{"formula": "HfTaSi4", "sg": "F222", "xc": "PBE", "formation energy [eV per atom]": -0.5}
{"formula": "CoPd2Ni", "sg": "#10", "xc": "PET-OMat-S (machine-learned potential)", "formation energy [eV per atom]": 0.1}
{"formula": "InGa5As6", "sg": "#156", "xc": "SCAN", "remark": "doubtful: it includes the strain energy of another functional's geometry", "formation energy [eV per atom]": -0.3}
{"formula": "La5Mn3In2", "sg": "I213", "xc": "PBE", "formation energy [eV per atom]": 0.0}